Computed values

When gaseous In(SiH3)⁺ (doublet, cation of: (silyl)indium) is calculated with ωB97X-D3(BJ), the distance between In and Si is 2.760 Å.